Simulation summary

Task: estimate the r2SCAN result for AcCO [C2/m, no. 12].
Answer: quadrupole coupling size (O) 0.374 MHz and highest NQR line (O) 0.110 MHz